Ta2Pt (I4/mcm) was studied in r2SCAN+rVV10, where its volume equals 17 Å³/atom.